Computed values

Compound & Case & Functional & Remark & ΔE_uptake of the ligand [eV] \\
\hline
non-crystalline HfF4 & reaction HfH* + F* + H2(g) → HfH2* + HF(g) at a top Hf atom (originally bonded to 6 F), surface unit cell of 1.39 nm² & rev-vdW-DF2//r²SCAN+rVV10 & not checked against measurements; one site of one small amorphous model & 1.64 \\
(010) surface of fluorinated β-Ga2O3, 11.6 F atoms/nm² & reaction Ga* + pyridine(g) → Ga(py)* (py = pyridine) at a top Ga atom (originally bonded to 3 F and 2 O), surface unit cell of 1.37 nm² & rev-vdW-DF2//r²SCAN+rVV10 & not checked against measurements; the surface is metastable, as it has a lower form & -1.93 \\
clean MgO(100) surface & reaction Mg* + iPrOH(g) → Mg(OiPr)* + H* (on O) at a top Mg atom (originally bonded to 5 O), surface unit cell of 1.41 nm² & r²SCAN+rVV10 & not checked against measurements; a state may be metastable & 0.33 \\
clean a-Al2O3 & reaction AlCl3(NH3)* + NH3(g) → AlCl3(NH3)2* at a top Al atom (originally bonded to 3 O), surface unit cell of 1.11 nm² & r²SCAN+rVV10 & not checked against measurements; a state may be metastable; one patch of a glass that a learned potential made & -0.97 \\
HfF4(100) slab & reaction HfCl2* + F* + HCl(g) → HfCl3* + HF(g) at a top Hf atom (originally bonded to 6 F), surface unit cell of 1.52 nm² & HSE06-D3(BJ)//r²SCAN+rVV10 & not checked against measurements; a state may be metastable & 0.49 \\
Rh(111) with an adatom & reaction Rh(hfac)2* + Hhfac(g) → Rh(hfac)3* + 0.5 H2(g) at the added Rh atom (originally bonded to 3 Rh), surface unit cell of 1.55 nm² & RPBE//r²SCAN+rVV10 & not checked against measurements; a state may be metastable; crowded by its periodic images; its electronic state is in doubt; r2SCAN+rVV10's magnetism here may be an artefact & 0.97 \\
MgCl2(10-14) slab & reaction Mg* + Cl* + Hhfac(g) → Mg(hfac)* + HCl(g) at a top Mg atom (originally bonded to 5 Cl), surface unit cell of 1.56 nm² & r²SCAN+rVV10 & not checked against measurements & 0.01 \\
YF3(010) slab & reaction YCl* + F* + SiCl4(g) → YCl2* + SiFCl3(g) at a top Y atom (originally bonded to 8 F), surface unit cell of 1.66 nm² & r²SCAN+rVV10 & not checked against measurements & -0.43 \\